{"formula": "gadolinium tritelluride (GdTe3)", "sg": "Cmcm", "case": "free-standing 2D crystal, 1 layer", "xc": "r2SCAN+D3(BJ)", "magnetic moment [μB per atom]": 1.75}
{"formula": "RhPd4Ni4", "case": "(100) film, about 8 Å thick (on the ordered crystal's own axes), with Pt for the outermost Ni", "xc": "BEEF-vdW", "magnetic moment [μB per atom]": 0.53}
{"formula": "Ba2CrO3F(100)", "sg": "P4/nmm", "case": "9.8 Å film", "xc": "r2SCAN+rVV10", "magnetic moment [μB per atom]": 0.43}
{"formula": "V3Se4", "sg": "C2/m", "xc": "DFT-PBEsol", "magnetic moment [μB per atom]": 0.27}
{"formula": "Ir2MnTe6", "case": "slab model of the (010) surface, about 8 Å thick (on the ordered crystal's own axes), with Rh for the outermost Ir", "xc": "DFT-HSE06", "magnetic moment [μB per atom]": 0.41}
{"formula": "Cr2ZrS4", "case": "(001) film, about 11 Å thick (on the ordered crystal's own axes), with Te for the outermost S", "xc": "DFT (LDA)", "magnetic moment [μB per atom]": 0.39}
{"formula": "Cs2CrF6(110)", "sg": "Fm-3m", "case": "12.6 Å film", "xc": "N12-SX", "magnetic moment [μB per atom]": 0.22}
{"formula": "Mo2W2ReS9Te", "sg": "Cm", "xc": "HSE06+D3(BJ)", "magnetic moment [μB per atom]": 0.07}
{"formula": "Ce2O2S", "sg": "P-3m1", "xc": "PBEsol+SOC", "magnetic moment [μB per atom]": 0.38}
{"formula": "TiAgAuGa", "sg": "P4/nmm", "xc": "DFT-r2SCAN", "magnetic moment [μB per atom]": 0.29}
{"formula": "Ba3IrO6(010)", "sg": "C2/m", "case": "12.0 Å film", "xc": "DFT-HSE06", "remark": "not the ground state", "magnetic moment [μB per atom]": 0.30}
{"formula": "MnPt7Si2", "sg": "I4/mmm", "xc": "DFT-HSE06", "remark": "not the ground state", "magnetic moment [μB per atom]": 0.47}
{"formula": "chromium monosilicide (CrSi)", "sg": "P4/nmm", "case": "(001) surface plane, 10.3 Å film", "xc": "SCAN+rVV10", "magnetic moment [μB per atom]": 0.70}
{"formula": "Co2AgAl4(11-20)", "sg": "R3m", "case": "7.0 Å film", "xc": "DFT-r2SCAN", "magnetic moment [μB per atom]": 0.41}
{"formula": "Mn2CrCGe", "sg": "I4/mcm", "case": "(100) surface, 5.2 Å film", "xc": "DFT-r2SCAN", "magnetic moment [μB per atom]": 1.37}
{"formula": "TiVO4(110)", "sg": "C2221", "case": "9.2 Å film", "xc": "WC", "magnetic moment [μB per atom]": 0.16}